When Sr2Te3Se (P1) is calculated with DFT (r2SCAN), the energy of mixing from SrSe2 and SrTe2 in the C2/c structure is 22.86 meV/atom.